W7Mo4Cr (P1) | r2SCAN | net magnetic moment μ 0.0 μB per atom
KOs2O6 (Fd-3m) | r2SCAN | wavelength of the reflectance dip 520 nm | R_min at the reflectivity dip 13 %
Ti6FeNi (I4/mmm) | r2SCAN | ⟨V_Bader⟩(Ti) 14.2 Å³ | ⟨V_Bader⟩(Fe) 18.1 Å³ | ⟨V_Bader⟩(Ni) 17.8 Å³
Ti2CoGe2 (titanium cobalt germanide) (No. 12) | r2SCAN | net magnetic moment μ 0.0 μB per atom
Sr3SiP4 (Pnma) | r2SCAN | shortest Si–P bond length 2.18 angstrom | P–P nearest-neighbor distance 2.31 angstrom | shortest Sr–P bond length 2.93 angstrom
ZrPdGe (zirconium palladium germanide) (No. 11) | r2SCAN | Zr 4d PDOS per atom integrated over occupied states 3.0 | DOS-weighted average of E − EF over occupied Zr 4d states -2.54 eV | Pd 4d PDOS per atom integrated over occupied states 9.2 | DOS-weighted average of E − EF over occupied Pd 4d states -3.89 eV | Ge 4s PDOS per atom integrated over occupied states 1.3 | DOS-weighted average of E − EF over occupied Ge 4s states -9.52 eV
intermetallic Y2Pd2Pb (No. 127) | r2SCAN | elastic stiffness C11 134 GPa | elastic stiffness C12 66.7 GPa | elastic stiffness C13 72.8 GPa | elastic stiffness C33 117 GPa | elastic stiffness C44 32.9 GPa | elastic stiffness C66 32.9 GPa
TiHfCBr2 (No. 156) | r2SCAN+rVV10 | theoretical band gap in the presence of spin-orbit coupling 0.00 eV
Ba3Sc2O6 (I4/mmm) | GW (G0W0@r2SCAN) | theoretical minimum direct band gap 3.80 eV | renormalisation factor Z at the valence-band maximum 0.75 | quasiparticle weight at the conduction band minimum 0.83 | theoretical band gap in the presence of spin-orbit coupling 3.80 eV | theoretical lowest direct bandgap including spin-orbit interaction 3.80 eV
intermetallic SrIn2Al2 (No. 139) | r2SCAN | ⟨V_Bader⟩(Sr) 21.2 Å³ | ⟨V_Bader⟩(In) 33.4 Å³ | ⟨V_Bader⟩(Al) 19.4 Å³
intermetallic Sr2Ca6Au (No. 225) | r2SCAN | net magnetic moment μ 0.1 μB per atom
intermetallic NbPdAu (No. 62) | r2SCAN | unscreened Drude ħω_p 4.95 eV | minimum unscreened plasma energy over polarizations 3.23 eV | lowest-energy plasmon 11.68 eV | −Re(ε)/Im(ε) at a wavelength of 633 nm 0.14 | total solar absorptance of an opaque surface 41 % | visible light transmittance of a 10 nm film 23 %